Computed values

Calculations on Al5 Ba1 In1 Sr4 (P-6m2) with r²SCAN yield a states at the Fermi level of 0.59 per eV per atom. With HSE06, we obtain for Nb1 O6 Sr1 U1 (P-31c) a computed band gap of 3.37 eV. Calculations on Al1 Au2 Pd1 (Cmcm) with r²SCAN yield a volume of 16.2 Å³/atom. Calculations on KBa2Ga2F11 (I4/mmm) with HSE06 yield a computed least direct gap of 8.71 eV and a computed band gap with spin-orbit coupling of 8.71 eV.